First-principles data

- t-zirconium(IV) oxide, substitutional Pd on the Zr site (Pd_Zr): DFT (r2SCAN) (remark: the spin is unsure) unpaired electrons (charge +6) 2, unpaired electrons (charge +3) 1, unpaired electrons (charge +2) 0.0, unpaired electrons (charge 0) 0.0, unpaired electrons (charge -2) 0.0, unpaired electrons (charge -3) 1
- orthorhombic hafnium(IV) oxide (HfO2) (Pca2_1, No. 29), Ru interstitial defect (Ru_i): DFT (r2SCAN) (remark: the spin is unsure; a lower state may be missing) unpaired electrons (charge +5) 3, unpaired electrons (charge +4) 2, unpaired electrons (charge +3) 1, unpaired electrons (charge +2) 0.0, unpaired electrons (charge 0) 0.0, unpaired electrons (charge -2) 0.0
- cubic Y2O3 (Ia-3), B on O's site: DFT (r2SCAN) unpaired electrons (charge -2) 1, unpaired electrons (charge -3) 0.0, local moment on the B atom (charge +4, in its PAW sphere) 0.00 μB, local moment on the B atom (charge +2, in its PAW sphere) 0.03 μB, local moment on the B atom (charge 0, in its PAW sphere) 0.22 μB, local moment on the B atom (charge -2, in its PAW sphere) 0.30 μB
- tetragonal barium metatitanate, substitutional C on the O site (C_O), at the 2c position, 2 × Ti at ⟨d⟩ = 1.99 Å: DFT (r2SCAN) (remark: the perfect host is probably unstable at 0 K; the spin is unsure) unpaired electrons (charge +4) 0.0, unpaired electrons (charge 0) 2, unpaired electrons (charge -1) 1, unpaired electrons (charge -2) 0.0, local moment on the C atom (charge 0, in its PAW sphere) 0.76 μB, local moment on the C atom (charge -1, in its PAW sphere) 0.35 μB
- zinc-blende carborundum, substitutional Na on the Si site (Na_Si): DFT (r2SCAN) (remark: the spin is unsure) unpaired electrons (charge 0) 3, unpaired electrons (charge -1) 2, unpaired electrons (charge -2) 1, local moment on the Na atom (charge 0, in its PAW sphere) 0.05 μB, local moment on the Na atom (charge -1, in its PAW sphere) 0.04 μB, local moment on the Na atom (charge -2, in its PAW sphere) 0.02 μB
- CuAu-ordered Ga0.5Al0.5As, substitutional Zr on the Ga site (Zr_Ga), chemically ordered alloy: DFT (r2SCAN) unpaired electrons (charge +1) 0.0, unpaired electrons (charge 0) 1, local moment on the Zr atom (charge 0, in its PAW sphere) 0.53 μB
- rhombohedral IGZO (ZnInGaO4) (R3m, No. 160), Fe interstitial defect (Fe_i): DFT (r2SCAN) (remark: a lower state may be missing) unpaired electrons (charge +2) 4, unpaired electrons (charge +1) 3, local moment on the Fe atom (charge +2, in its PAW sphere) 3.53 μB, local moment on the Fe atom (charge +1, in its PAW sphere) 3.03 μB
- tetragonal PbTiO3 (P4mm), interstitial W: DFT (r2SCAN) (remark: the spin is unsure; a lower state may be missing) unpaired electrons (charge +2) 0.0, unpaired electrons (charge 0) 2